[r2SCAN+rVV10] amorphous SiO2 with 4.1 OH groups/nm², surface O atom (bonded to Si, and to Si of the adsorbate; 0.4 Å below the adsorbate-free surface's top heavy atom) beside the adsorbed product of the step O-H* + SiMe3(NEt2) → O-SiMe2(NEt2)* + CH4, surface concentration Γ = 0.69 nm⁻² (remark: one small patch, and a learned potential made the glass; the surface is metastable, as it has a lower form; the product may have lower forms): bond length O-Si = 1.60 Å, bond length O-Si (to the adsorbate) = 1.64 Å